| Compound | Symmetry | Case | Method | Remark | Result |
|---|---|---|---|---|---|
| CoAgRb2Cl6(10-10) slab | P-3m1, no. 164 | slab thickness = 5.9 Å | HSE06 | - | surface energy 0.1 J/m2 |
| Ca2SrTe3 | Immm, no. 71 | - | LDA (VWN) | - | calculated smallest direct gap 2.186 eV |
| Mn2CuS4 | Fd-3m, no. 227 | N_S, 12.5% N doping | LDA | - | density of states within about 0.4 eV of the Fermi level 0.556 states/eV per atom; spin polarisation near the Fermi level -23.80 %; net spin moment of the cell 9.724 μB; largest spin moment on one atom 2.365 μB |
| La2Pd6BSn | C2/m | neutral Kr interstitial, 30-atom cell, from the pure elements | r2SCAN | - | defect formation energy 4.1 eV |
| ordered In0.75Ga0.25P0.25As0.75 | P1, no. 1 | Va_In^× (next to 2 As and 2 P), vs. pure elements, 32 atoms/cell | LDA | doubtful: it includes the strain energy of another functional's geometry | defect formation energy 4.0 eV |
| GaCsH4(100) slab | Pnma, no. 62 | slab thickness = 9.9 Å | HSE06 | doubtful: two programs disagree under PBEsol | distance between the film's outermost nuclei 10.16 Å; shortest distance between two atoms 1.588 Å |
| SnGe6 | R-3m, no. 166 | Ge_Sn^×, 42-atom supercell, Ge-rich conditions | r2SCAN | - | defect formation energy 0.0 eV |
| TiAu4 | C2/m | Pd substituting for Ti, 1 in 6 | r2SCAN | - | lattice constant a 9.200 Å; lattice constant b 4.002 Å; lattice constant c 6.516 Å; mean distance from the doped site to its 12 nearest neighbours 2.890 Å; change in volume per atom 0.003 % |
| VZr4Hf3N8 | R-3m, no. 166 | - | PBEsol+DMFT | - | largest lasting moment of a d shell in the paramagnet 1.841 μB; largest instantaneous moment of a d shell 2.374 μB |
| Zr2Ti2C3 | C2/m | (001) surface, 5.3 Å film | WC | - | work function 2.8 eV |
| K2PbSnAs2 | P3m1 | (11-20) surface, 10.5 Å film | TM | - | electron affinity 2.9 eV |
| PdEuKO3(100) slab | C2/m, no. 12 | slab thickness = 6.3 Å | SevenNet-0 (machine-learned potential) | - | surface energy 0.5 J/m2 |